Calculated properties

formula; symmetry; system; measured; theory; remark; result
Ba2MgS2Br2; I4/mmm; -; -; r²SCAN; -; ΔEf -2.30 eV atom⁻¹
caesium hexabromoniobate(V); R-3m; same cell size and shape as CsNbCl6; -; r²SCAN; -; "wavenumber of the lowest-lying optical phonon at the Brillouin zone centre (negative if imaginary) -36.70 cm-1; direction-averaged optical dielectric constant 5.155; isotropically averaged refractive index n(λ → ∞) 2.271"
Mo2SnPb3; Fmm2; -; -; r²SCAN; -; "calculated density 11.60 g/cc; mean nearest-neighbour (NN) spacing 2.888 angstrom; unit cell dimension a 5.487 angstrom; b-axis lattice constant 9.808 angstrom; c-axis lattice parameter 9.921 angstrom; average distance from Sn to its 15 nearest neighbors 3.363 angstrom"
sodium aurate; Cmcm; -; -; HSE; -; calculated smallest direct gap 3.532 eV
LaNaS2; R3m; same cell size and shape as LaInS2; -; HSE; -; "mean nearest-neighbour (NN) spacing 2.938 angstrom; average of the 7 shortest interatomic distances from the Na site 3.411 angstrom"
CaCo2O6; P-31m; ε_[11-20] = +2.25%, uniaxial; -; PBEsol+SOC; -; magnetic moment per atom 0.44 μB/atom
Tm2In; P63/mmc; -; -; HISS; doubtful: the cells may be in different spin or electronic states, so their differences needn't come from the stated change; "near-Fermi-level density of states (DOS, window half-width ≈ 0.2 eV) 0.527 states/eV per atom; spin polarization near the Fermi level -29.37 %; largest local magnetic moment (spin contribution) 1.135 μB"
Ti2In; Cmcm; (001) biaxial strain, ε = -2.25%; -; r2SCAN+SOC; -; "near-Fermi-level density of states (DOS, window half-width ≈ 0.2 eV) 0.794 states/eV per atom; E(ε) − E(0) 15.72 meV atom⁻¹; average of the two in-plane principal stresses (tension taken as positive) -6.493 GPa"
AgCu2SbTe4; I-42m; (110) biaxial strain, ε = -1.5%; -; MACE-MPA-0 (machine-learned potential); -; wavenumber of the lowest-lying optical phonon at the Brillouin zone centre (negative if imaginary) 37.33 cm-1
Ti4Si3GeTe4; I-42m; -; -; vdW-DF3-opt2; doubtful: it relaxed to a cell whose proportions differ from the given one's by over 8%; "near-Fermi-level density of states (DOS, window half-width ≈ 0.4 eV) 0.350 states/eV per atom; ΔE_mix vs. P4/nmm TiGeTe and P4/nmm TiSiTe 3.036 meV atom⁻¹"
CsHF; C2/m; ε_[100] = -0.75%, uniaxial; -; HSE; -; calculated energy band gap 7.29 eV
HfSe2; Pca21; -; -; GGA-PBEsol; -; wavenumber of the lowest-lying optical phonon at the Brillouin zone centre (negative if imaginary) 51.53 cm-1
rhombohedral perovskite lanthanum aluminium oxide; -; -; band gap 5.6 eV (perovskite); HSE; -; calculated smallest direct gap 5.327 eV
ScZrAu6; P4/mmm; -; -; GGA-PBEsol; -; ΔEf -0.37 eV atom⁻¹
Ti3NbN4; Pm-3m; -; -; LDA; -; ΔEf -2.02 eV atom⁻¹
Ta4AlGa3B4; Cm; -; -; r²SCAN; -; "calculated density 11.12 g/cc; mean nearest-neighbour (NN) spacing 2.222 angstrom; unit cell dimension a 6.717 angstrom; b-axis lattice constant 6.159 angstrom; c-axis lattice parameter 7.429 angstrom; ∠(a, c) of the conventional cell 103.0 degrees"